HSE12+SOC predicts that the (110) face of RhTa4 [I4/m] (d_slab = 5.0 Å) has a theoretical bandgap of 0.00 eV. MACE-MPA-0 (machine-learned potential) predicts that the (001) face of SnTi2 [I4/mmm] (d_slab = 18.0 Å) has a surface energy of 2.26 J m-2. DFT (r2SCAN) predicts that the (110) face of BiTaTi2 [P4/mmm] (d_slab = 12.3 Å) has a workfunction of 4.18 eV. DFT (PBEsol) predicts that Zr6PtSb2 [P31m] has a D(E) averaged from about 0.4 eV below to about 0.4 eV above EF of 0.728 states/eV per atom. DFT (PBEsol) predicts that a neutral S vacancy (next to 6 Pb) in MgPb3S2Se2 [Pmm2] (32-atom cell, from the pure elements) has a formation energy E_f of 1.88 eV. DFT (r2SCAN) gives Au3CuIn2Sn3 [P3m1] a unit-cell parameter a of 4.611 Å and a cell parameter along the c axis of 11.18 Å. DFT (r2SCAN) predicts that an Al-for-Fe substitution (AlFe) (next to 8 Fe) in Fe9Ni2Pt [P4/mmm] (site fraction 1/18) (remark: doubtful: it includes the strain energy of another functional's geometry) has a substitution energy of 0.79 eV. DFT (r2SCAN) predicts that the (110) face of AlFe2W [P4/mmm] (d_slab = 16.1 Å) has a D(E) averaged from about 0.2 eV below to about 0.2 eV above EF of 0.532 states/eV per atom. hybrid DFT (HSE06) predicts that the (11-20) surface of KNaCd2Sb2 [P-3m1] (7.2 Å film) (remark: doubtful) has a theoretical bandgap of 0.57 eV. DFT (r2SCAN) gives the (110) surface of NbVFe2 [P4/mmm] (3.9 Å film) (remark: doubtful: it includes the strain energy of another functional's geometry) a surface energy of 2.33 J m-2. DFT (r2SCAN) predicts that a neutral Al vacancy in La3AgAl3Ge2 [P31m] (27-atom cell) has an average outward breathing displacement of the defect's nearest neighbours of 0.131 Å and a maximum atomic displacement in the host lattice of 0.226 Å. r2SCAN+SOC gives a N-for-P substitution (NP) in ordered Sc3PTe1.5S0.5 [P-1] (site fraction 1/6) a D(E) averaged from about 0.4 eV below to about 0.4 eV above EF of 0.422 states/eV per atom. PET-OMat-S+D3(BJ) (machine-learned potential) predicts that As3Bi5Te6 [Pm] has an isotropic aggregate VS of 1.528 km s⁻¹ and a Debye characteristic temperature from elastic data of 162.8 K. DFT (r2SCAN) predicts that Sr substituting for La (6-fold site) in La3NbO7 [C2221] (8.33% Sr) has a cell spin magnetic moment of 1 μB and a maximum local spin moment of 0.125 μB. rVV10 predicts that a Fe-for-Te substitution (FeTe) (site 3 of 3) in α-As2Te3 (site fraction 1/18) (remark: doubtful) has a substitution energy of 2.02 eV. DFT (PBEsol) gives the (11-20) face of ordered CdS0.4Se0.6 [R3m] (d_slab = 8.5 Å) an electron affinity of 4.34 eV. BEEF-vdW predicts that the (001) face of PdTiZr [P4/nmm] (d_slab = 10.5 Å) has a surface energy of 2.37 J m-2. rev-vdW-DF2 gives CaPt2GaSi [P4/nmm] (remark: doubtful: it includes the strain energy of another functional's geometry) a ΔHf of -0.89 eV per atom. hybrid DFT (HSE06) gives the (11-20) face of Br3CsSr [R3c] (d_slab = 8.4 Å) a theoretical bandgap of 5.36 eV. PET-OMAD-S+D3(BJ) (machine-learned potential) gives Mg6S5Se [Pm] an isotropic aggregate VS of 2.498 km s⁻¹ and a Debye characteristic temperature from elastic data of 297.9 K. DFT (LDA) predicts that a neutral Nb-site vacancy (VNb) in Br3NbTe [P2/c] (40-atom supercell) (remark: doubtful) has a cell spin magnetic moment of 0.001 μB and a maximum local spin moment of 0.001 μB. HSE03 gives the (100) face of AsCaK [P4/nmm] (d_slab = 12.7 Å) a theoretical minimum direct energy gap of 1.415 eV. hybrid DFT (HSE06) predicts that a neutral Bi-site vacancy (VBi) in Bi2LaLi2Na [C2/m] (24-atom supercell) (remark: doubtful) has a cell spin magnetic moment of 0.250 μB and a maximum local spin moment of 0.022 μB. DFT (LDA) gives a neutral Si-site vacancy (VSi) (site 2 of 5) in C7Si5 [Pmm2] (48-atom cell, Si-rich growth conditions) (remark: doubtful: it includes the strain energy of another functional's geometry) a formation energy E_f of -0.42 eV. HSE12 predicts that the (10-10) face of Fe3RuTa2 [P63/mmc] (d_slab = 12.4 Å) has a theoretical bandgap of 0.00 eV. DFT (PBEsol) gives a neutral Ca vacancy in Ca2PdCu4Ge3 [P-4m2] (30-atom cell) a D(E) averaged from about 0.4 eV below to about 0.4 eV above EF of 0.421 states/eV per atom. DFT (PBEsol) gives a Re-for-Mo substitution (ReMo) in Ge4MoNb [C2/m] (site fraction 1/6) a substitution energy of 0.60 eV. DFT (LDA) gives the (100) face of Cu2O2Se2Sr2Zn [I4/mmm] (d_slab = 4.0 Å) (remark: doubtful: it includes the strain energy of another functional's geometry) a surface energy of 1.08 J m-2. DFT (LDA) gives a vanadium-for-Ag substitution in orthorhombic AgCNS (site fraction 1/8) a cell spin magnetic moment of 4 μB and a maximum local spin moment of 3.215 μB. DFT (r2SCAN) predicts that a Sb-for-Pb substitution (SbPb) (site 3 of 5) in CdPb5Se3Te3 [Pmm2] (site fraction 1/10) has a substitution energy of 1.47 eV. TASK predicts that AlAuS2 [R-3m] has a me* of 0.37 m_0. rVV10 gives P2S6Ti [R3] a hole conductivity effective mass (directional harmonic mean) of 1.220 m_0, a Hill-averaged shear modulus GH of 14.65 GPa, a polycrystalline Young's modulus (Hill) of 36.28 GPa, a C11 of 70.20 GPa and a C12 of 20.83 GPa.